Crystal & Symmetry & Case & Functional & Remark & Isotropic ⁶³Cu hyperfine coupling a [MHz] & Axial ⁶³Cu hyperfine coupling b (A∥ = a + 2b) [MHz] \\
\hline
alpha-quartz silica & P3$_2$21 & Ga–Cu complex (Ga$_\text{Si}$–Cu$_\text{i}$), charge -1, spin 1/2, about C1 symmetry, nucleus: Cu with 2 O at 1.96 to 2.29 Å and 1 Si at 2.34 Å, part of the defect and with the most spin & DD-PBE0 on HSE06 geometries & transition-metal guests' couplings missed their lab check; this charge is never the stable one & 3042 & 47.8 \\